Formula	Symmetry	System	Theory	Result
triclinic C3 Ta2 V2	P-1	-	AM05	density of states N(E) averaged over approximately E_F ± 0.4 eV 0.488 states/eV per atom
YHfSb	P4/nmm	(001) surface, 8.1 Å film	DFT (r2SCAN)	surface formation energy 0.90 J/m²